DFT results

Crystal & System & Theory & Remark & Result \\
\hline
hydroxylated α-cristobalite SiO$_2$(101) (single silanols, 4.9 OH/nm²) & band of the C-C stretch of CH3 bonded to C (mixed with the rock of CH3 bonded to C; one mode per cell) at the reacting site before the step O-Ru(EtCp)* + N2H4 → O-Ru(NHNH2)* + EtCpH (earlier: Ru(EtCp)(dmpd) binds at O-H and loses dmpd as Hdmpd; dmpd = 2,4-dimethylpentadienyl), 1.6 nm² cell & r²SCAN+rVV10 & - & bond length averaged over the stretching bonds 1.524 Å; bond-parallel Cartesian force constant k$_∥$ between the two bonded atoms 18.4 eV/Å²; relative contribution of the named vibration to the band 40 % \\
clean Si(001)-2×1 & band of the symmetric Si-Cl stretch of Cl bonded to Si (mixed with the Ge-Si stretch of Si bonded to three Cl and Ge; the higher in wavenumber of 2 such; one mode per cell) at the reacting site after the step SiHCl3(g) → SiCl3* + H* (at the two atoms of one dimer (bare Si and bare Ge)), 2.4 nm² cell & rev-vdW-DF2 & the product may have lower forms & bond length averaged over the stretching bonds 2.072 Å \\